{"compound": "surface-fluorinated monoclinic HfO2(-111) (F coverage: 18.3 atoms/nm²)", "system": "reaction HfBr* + F* + SiBr4(g) → HfBr2* + SiFBr3(g) at a top Hf atom (originally bonded to 6 F; already out on the surface, 6.3 Å from its lattice site), restructured surface, 1.31 nm² supercell", "method": "ωB97M-V//r²SCAN+rVV10", "remark": "not checked against measurements; the surface has many rebuilt forms, and lower ones may exist; the surface is metastable, as it has a lower form", "ligand-uptake reaction energy [eV]": -0.29}
{"compound": "ZrF4(100) in the β phase", "system": "reaction Zr* + F* + H2O(g) → Zr(OH)* + HF(g) at a top Zr atom (originally bonded to 6 F), 1.54 nm² surface cell", "method": "HSE06-D3(BJ)//r²SCAN+rVV10", "remark": "not checked against measurements", "ligand-uptake reaction energy [eV]": 0.22}
{"compound": "α-AlF3(01-12) at its sixfold site", "system": "reaction Al(PMe3)* + PMe3(g) → Al(PMe3)2* at a top Al atom (originally bonded to 6 F), 1.92 nm² cell", "method": "HSE06-D3(BJ)//r²SCAN+rVV10", "remark": "not checked against measurements; a state may be metastable", "ligand-uptake reaction energy [eV]": 0.64}
{"compound": "SrF2 (111)", "system": "reaction Sr(OCH3)* + F* + Si(CH3)3(OCH3)(g) → Sr(OCH3)2* + SiF(CH3)3(g) at a top Sr atom (originally bonded to 7 F), 1.29 nm² surface cell", "method": "HSE06-D3(BJ)//r²SCAN+rVV10", "remark": "not checked against measurements", "ligand-uptake reaction energy [eV]": 0.29}